{"formula": "Ca2H3AsO6", "sg": "P-62m", "xc": "DFT-r2SCAN", "remark": "doubtful: two programs disagree under PBEsol", "mean bond length between the As site and its 3 nearest neighbours [Å]": 1.626}
{"formula": "B2NAs", "sg": "C2/m", "xc": "rVV10", "mean bond length between the As site and its 3 nearest neighbours [Å]": 2.154}
{"formula": "Al2B4N5As", "sg": "Cm", "xc": "r2SCAN+rVV10", "remark": "doubtful: the cells may differ in a second way, such as a distortion that only some of them made, so their differences needn't come from the stated change", "mean bond length between the As site and its 3 nearest neighbours [Å]": 2.052}
{"formula": "AuB3As3", "sg": "Pm", "xc": "DFT-PBE", "mean bond length between the As site and its 3 nearest neighbours [Å]": 2.166}
{"formula": "TiSiAs2O", "sg": "Cm", "xc": "DFT-PBEsol", "mean bond length between the As site and its 3 nearest neighbours [Å]": 2.496}
{"formula": "In2B2N3As", "sg": "Cm", "xc": "DFT-PBE", "mean bond length between the As site and its 3 nearest neighbours [Å]": 2.150}